Computed values

According to DD-RSH-CAM, interstitial N in B-Ta2O5 (C2/c) has a transition level above valence band (0/-1) of 3.78 eV, a transition level below conduction band (0/-1) of 1.93 eV, a transition level above valence band (-1/-3) of 4.55 eV and a transition level below conduction band (-1/-3) of 1.16 eV.
At the r²SCAN with HSE06 band edges level, a lithium atom occupying a magnesium lattice site in trigonal MgGeTeO6 (#163) (remark: further charges may be stable) shows an emission width at 300 K (electron capture at charge 0) of 0.72 eV.
At the DFT-HSE06 level, a rhombohedral ZrY6O12(21-31) slab (#148) (terminated by 3 O, with O beneath, from the bulk band edges) shows an electron affinity of 4.66 eV.
According to DFT-r2SCAN, an orthorhombic Ca2SiO5H2(001) slab (#61) (terminated by half a layer of O, with H, O, Si, Ca, 2 O and H beneath, from the bulk band edges) has an ionization potential of 6.78 eV.
At the DFT-r2SCAN level, the (130) surface of Sr2ZnHfS5 (Cmc21) (ending in S over S and S) shows an outer atoms move out from slab middle (S) of -0.30 Å.
At the DFT-HSE06 level, a hydrogen interstitial in orthorhombic AgSrAsO4 (#63) (remark: further charges may be stable) shows a transition level above valence band (+1/-1) of 3.04 eV and a transition level below conduction band (+1/-1) of 0.08 eV.
At the DFT-r2SCAN level, a trigonal CaSr2O3(10-11) slab (#164) (terminated by half a layer of Ca, with O beneath) shows an outer atoms move out from slab middle (Ca) of -0.29 Å.
At the DFT-r2SCAN level, a statistically disordered mixed crystal of V0.75Mo0.25P4 (#15) shows a mixing energy of 0.8 meV/atom, an interaction parameter of 0.021 eV per shared site, a density of 3.76 g/cm³ and a volume above Vegard's law of -0.4 %.
According to DFT-HSE06, a nitrogen atom occupying a sulfur lattice site in beta-gallium monosulfide (#194) has a transition level above valence band (0/-1) of 0.62 eV and a transition level below conduction band (0/-1) of 1.71 eV.
According to DFT-r2SCAN, a dilute Cu dopant in cubic Ni21Ta2B6 (#225) (remark: it replaces Ni; with a chemical potential of -0.09 eV for the replaced atom) has a heat of solution from its element of -0.02 eV.
According to r²SCAN with HSE06 band edges, a fluorine atom occupying an oxygen lattice site in triclinic cadmium pyroborate (#2) (site 2i at 0.26 0.29 0.52) has a unpaired electrons (charge +1) of 0.00, a unpaired electrons (charge 0) of 1 and a unpaired electrons (charge -1) of 0.00.
According to DFT-HSE06, C on O's site next to Sc on Zr's site in monoclinic ZrO2 (P21/c) has a binding energy (positive if they attract) (Fermi level at the conduction band's bottom) of -0.67 eV and a binding energy (positive if they attract) (between neutral defects) of 2.80 eV.
According to r²SCAN with HSE06 band edges, an aluminum atom occupying a boron lattice site in orthorhombic magnesium tetraboride (#62) (site 4c at 0.05 0.25 0.65, in the growth that favours it most) has a formation energy with Fermi level at valence band top (charge 0) of 2.76 eV.
At the r²SCAN+rVV10 level, a monoclinic ordered Cd0.5Zn0.5Se(11-3) slab (#8) (CdZnSe2-terminated, with CdZnSe2 beneath) shows a mean surface energy of 0.50 J/m² and a mean tensile surface stress averaged over directions of 0.3 N/m.
At the DFT-HSE06 level, the (10-11) surface of La2TeF4 (R-3m) (ending in F over La, from the bulk band edges) shows an electron affinity of 1.71 eV.
At the DFT-HSE06 level, a thulium atom occupying a calcium lattice site in cubic antiperovskite Ca3GeO (#221) (remark: 4f levels left out) shows a transition level above valence band (+1/0) of 0.49 eV and a transition level below conduction band (+1/0) of 0.00 eV.